| crystal | space group | case | functional | remark | result |
|---|---|---|---|---|---|
| 4H-SiC | - | pair made of a C interstitial and Si-site B, 4H polytype, charge 0, Cs symmetry, local vibrational mode: the 5th highest of 5, mostly of atoms other than the defect's C and B, in a phonon gap | DFT (r2SCAN) | its lab check passed, but had no case like this | change in harmonic wavenumber when one carbon-12 atom 1.52 Å from the defect's carbon is replaced by carbon-13 -18.9 cm-1 |
| diamond cubic Si | Fd-3m | Au on Si's site next to interstitial H, charge -1, C1 but nearly Cs symmetry, local vibrational mode: the only one, mainly a stretch of Au-H | DFT (r2SCAN) | - | harmonic frequency shift on replacing the defect's hydrogen with deuterium -559.7 cm-1; ν(H)/ν(D) (harmonic, H → D at the defect) 1.411 |